Computed values

formula; symmetry; case; method; remark; result
N_Ti in γ-TiAl(110) (Al termination, site depth 4.2 Å); -; (hkl) based on the 4-atom cell, N displaced from the site after relaxation; BEEF-vdW on rescaled rev-vdW-DF2 geometries; the same calculation in rev-vdW-DF2 missed its lab check on pure metals; substitution energy (N taken from gaseous NH3 minus 3/2 H2, Ti returned to solid Ti) 0.75 eV
H at an O vacancy site in amorphous Ga Zn oxide with Ga and Zn in the atomic ratio 5:1; -; 5 sites averaged, local shell Ga2Zn1; HSE; "a learned potential made the glass; not checked against measurements"; lowest single-hop barrier (charge +1, from H on metal to a hydroxyl) 1.43 eV
free-standing (110) slab of tetragonal (P42/nmc) HfO2 with 6 cation layers; -; orientation given for a 3.6 × 3.6 × 5.2 Å bulk cell, 1 × 2 nitrogen atoms replacing 1 × 3 oxygen atoms per 26 Å² cell on each face; r²SCAN+rVV10; "not checked against measurements; it may have no barrier to the lower form; only metastable"; "surface stress along the cell's 5.04 Å edge (positive if tensile) -0.55 N/m; surface stress perpendicular to the cell's 5.04 Å edge (positive if tensile) 2.88 N/m; magnitude of the shear surface stress along the cell's 5.04 Å edge 0.04 N/m"
monoclinic ZrO2(-111) hydroxylated to 4.5 bridged OH groups/nm²; -; "surface Zr atom (bonded to 6 O, and to N of the adsorbate; 1.5 Å below the adsorbate-free surface's top heavy atom) beside intact adsorbed SiMe3(NMe2), at a coverage of 0.75/nm²"; r²SCAN ΔSCF on r²SCAN+rVV10 geometries; "its lab check passed, but had no case like this; its calibration, in a metal, may not carry over; a bond of the surface opens; less sure for a transition metal in a compound"; core-level Zr 3d5/2 binding energy (from the vacuum level of the adsorbate-free surface, calibrated to one measured line) 186.01 eV
low-density amorphous InGaZnO4 (5.24 g/cm³); -; "In atom (bonded to 5 O; 2.53 Å from the defect) at an O vacancy holding one H (charge -1; as H on metal; the missing O was bonded to 2 In and 1 Ga; nearest metals In at 1.6 Å, In at 2.0 Å, In at 2.9 Å, In at 3.5 Å and Ga at 3.5 Å)"; r²SCAN; "not checked against measurements; a learned potential made the glass; metals trap two of the electrons, and in HSE06 such forms are almost never as stable as charge +1; without the cell's charged background, about 0.2 eV higher per unit of positive charge; with the core hole its sign may differ"; "initial-state In 1s binding-energy shift (relative to its element's mean in the defect-free film) -0.08 eV; initial-state In 1s binding-energy shift (relative to the same atom without the defect) -0.01 eV"
gas-phase reaction Zn(thd)2 → Zn(thd) + thd; -; thd: 2,2,6,6-tetramethyl-3,5-heptanedionato; a collision-limit estimate on r²SCAN-D4//PBE0-D3(BJ); not checked against measurements; "log10 of an upper bound on the high-pressure rate constant in s⁻¹ (200 °C) -23.6; log10 of an upper bound on the high-pressure rate constant in s⁻¹ (300 °C) -15.6; log10 of an upper bound on the high-pressure rate constant in s⁻¹ (400 °C) -10.0"
(101)-oriented α-cristobalite SiO2 with surface Si–H species at an areal density of 4.9 nm⁻²; -; reaction HfCl4 → HfCl3* + Cl* (opening one of the surface's Si-O bonds), 1.63 nm² supercell, gas pressure 10 Pa; transition-state theory on ωB97M-V//r²SCAN+rVV10; "r2SCAN+rVV10 missed its lab check on sticking probabilities; the product can fall back, so it assumes a further step that takes 1 s; with estimated vibrations"; "log10 of the net rate per site in s⁻¹, ignoring competing reactions (150 °C) -21.2; log10 of the net rate per site in s⁻¹, ignoring competing reactions (250 °C) -19.8; log10 of the net rate per site in s⁻¹, ignoring competing reactions (350 °C) -18.8; log10 of the net rate per site in s⁻¹, ignoring competing reactions (450 °C) -18.1"
the reaction SiClI3* → SiClI2* + I* on Si-terminated TaSi2(10-12); -; -; harmonic transition-state theory on r²SCAN+rVV10//rev-vdW-DF2; "the same calculation in rev-vdW-DF2 missed its lab check on barriers; the surface itself rearranges"; log10 of the backward rate constant in s⁻¹ (300 °C, per site at unit coverages) -3.9
cubic diamond (carbon); -; vacancy–O complex (V_C–O_C), charge -1, spin 3/2, about Cs symmetry, nucleus: C with 3 C at 1.49 to 1.50 Å, 4.23 Å from the atom with the most spin, mean of 3 alike; DD-PBE0 on HSE06 geometries; the ground state is unsure; "isotropic ¹³C hyperfine coupling a 87.6 MHz; axial ¹³C hyperfine coupling b (A∥ = a + 2b) 18.4 MHz; net spin on the atom (in its Voronoi cell) 0.516 electrons"
the reaction Rh(cyclo[CH2CH2CHCHCH2CHCHCH])* → Rh* + cyclo[CH2CH2CHCHCH2CHCHCH]* on Rh(211); -; -; rev-vdW-DF2; "this method missed its lab check; the barrier may be too low, as DFT didn't follow the whole path; DFT didn't follow the whole path"; activation barrier from the adsorbed reactant 0.92 eV
0.25 ML O(hcp)/Ru(0001)-(2×2); -; "surface Ru atom (bonded to 9 Ru, and to 2 O of the adsorbate; 1.3 Å below the adsorbate-free surface's top heavy atom) beside intact adsorbed RuO4, at a coverage of 0.99/nm²"; PBEsol ΔSCF on r²SCAN+rVV10 geometries; "its lab check passed, but had no case like this; partly dissociated, with a bond stretched by over 18%; at best metastable, as a reacted form is lower"; "core-level Ru 3d5/2 binding energy (from the Fermi level, calibrated to one measured line) 279.88 eV; core-level Ru 3d5/2 binding-energy shift (relative to the substrate's own line) -0.11 eV"
XeF2 adsorbed on hydroxylated anatase TiO2(001), with 4.7 terminal OH per nm²; -; coverage 0.78 per nm², reacted: split into Xe (unbound) and 2 × F (on Ti), 2 Xe-F bonds opened; ωB97M-V//r²SCAN+rVV10; "not checked against measurements; the real surface's reconstruction is left out; other products may be lower"; reactive adsorption energy from the gas (negative if exothermic) -2.23 eV
CH3C(C)(CH3)NH2* dissociation into CH3C(C)CH3* and NH2* on Mo(110); -; -; optB88-vdW//rev-vdW-DF2; not checked against measurements; reaction energy (each species adsorbed separately) -0.65 eV
surface-bound MoBr4 on silicon-terminated tetragonal MoSi2(112); -; -; r²SCAN+rVV10//rev-vdW-DF2; the same calculation in rev-vdW-DF2 missed its lab check; "adsorption energy (negative if bound) -3.01 eV; formation energy (against Mo(s), HBr(g) and H2(g)) -4.24 eV"
ZrO2 in the polar orthorhombic Pca2_1 structure with Y replacing 12.5% and Si replacing 6.25% of the cations, charge-balanced by vacancies on 3.12% of the O sites; -; unstressed, one Zr26Y4Si2O62 SQS, uniform polarization inversion, SA-type oxygen displacement across the cation planes, Pbcm structure on the path; GGA-PBEsol; not checked against measurements; "switching barrier 160.6 meV per formula unit; energy of the reversed state relative to the start, with the dopants left in place 32.4 meV per formula unit; spontaneous polarization (half the charge switched along c) 76.7 μC/cm²"
the reaction SiBrI3* → SiBrI2* + I* on Si-terminated C54-TiSi2(111); -; -; rev-vdW-DF2; -; "Si-I distance in the transition state (breaking bond) 2.63 Å; magnitude of the transition state's imaginary frequency (rigid slab) 19 cm-1; net Bader charge on the adsorbate in the transition state -0.25 e; zero-point correction to the forward barrier -0.02 eV"
acetic acid adsorbed on hydroxylated bixbyite Y2O3(111), with 3.1 bridging OH per nm²; -; undissociated, 0.52 molecules/nm²; rev-vdW-DF2//r²SCAN+rVV10; "not checked against measurements; at best metastable, as a reacted form is lower in r2SCAN+rVV10"; adsorption energy (negative if bound) -1.22 eV
interface between bcc molybdenum (110) and fcc iridium (111); -; lowest-energy of 3 small configurations, bottom to top, 14:15 surface-cell matching, strain up to 1.1%, close-packed rows rotated 11° between crystals, ~25% of atoms randomly swapped between the two interface planes; r²SCAN + Landauer transport; "this method missed its lab check on sharp joins of pure metals; the mixing is imposed, and needn't be stable"; "specific resistance 0.976 fΩ m²; mean electron reflection probability (incident from the lower Mo) 48.6 %; mean electron reflection probability (incident from the upper Ir) 68.3 %; Landauer conductance per area 0.5991 ×10¹⁵ S/m²"
the Σ33 (441)[1-10] symmetric tilt grain boundary in CsCl-type IrAl; -; -; LAK + Landauer transport; "the same calculation in r2SCAN missed its lab check on pure metals' clean boundaries; may not be converged"; "specific resistance 9.45 fΩ m²; mean electron reflection probability 72.7 %; Landauer conductance per area 0.07701 ×10¹⁵ S/m²"
bixbyite indium oxide; Ia-3, #206; O–Ga complex (O_i–Ga_In), charge state +2, at the In site coordinated by 6 O at 2.13–2.23 Å; r²SCAN; -; "Bader charge of O (one atom 1.0 Å from the defect's centre) -0.21 e; Bader charge of O (one atom 1.9 Å from the defect's centre) -0.65 e; Bader charge of O (one atom 2.0 Å from the defect's centre) -0.65 e; Bader charge of O (one atom 2.1 Å from the defect's centre) -1.28 e; Bader charge of O (one atom 2.3 Å from the defect's centre) -1.28 e; Bader charge of O (mean over 2 atoms 2.4 Å from the defect's centre) -1.29 e"
V_O near the GeO2/Ge(001) interface; -; 4.9 Å deep in the a-GeO2 layer measured from interface 2, bonded to 2 Ge; HSE; "one site in one model; one charge is only metastable; not converged with the cell's size; this method missed its lab check; includes rebonding"; mass-weighted displacement ΔQ between the charge states (+2/+1) 11.7 amu^½ Å
V_O near the Si4O5N2/Si(001) interface; -; 4.7 Å into the amorphous Si4O5N2 from interface 1, total charge +1, reaction: among the atoms of Si-H-Si, a step that breaks Si-H and forms N-H; HSE06 + transition-state theory with a kT/h prefactor; "one path at one site in one model; a more direct path may be much lower; not checked against measurements"; "log10 of the zero-point-corrected forward rate per second (at 125 °C) -24.0; log10 of the zero-point-corrected forward rate per second (at 400 °C) -8.7"
the gas-phase reaction ZrCp(NEtMe)3 → ZrCp(NEtMe)2 + NEtMe; -; -; ωB97M-V//PBE0-D3(BJ); not checked against measurements; "bond dissociation enthalpy at 298 K 340.6 kJ/mol; Gibbs energy of reaction at 298 K and 1 bar 280 kJ/mol; Gibbs energy of reaction at 500 K and 1 bar 238 kJ/mol; Gibbs energy of reaction at 700 K and 1 bar 197 kJ/mol"
wz-GaN:Mg,Mo with 6.25% Mg and 2.08% Mo as percentages of all cation sites; -; zero stress, one Ga44Mg3MoN48 special quasirandom structure (SQS); DFT-LDA; not checked against measurements; longitudinal sound speed along c at open circuit 7.88 km/s